- BaPbSr2Hf4O12 (P4/mmm): PBE (remark: doubtful: the cell and its end members may not have kept one structure) energy of mixing from BaSrHf2O6 and PbSrHf2O6 in the P4/mmm structure -0.390 meV/atom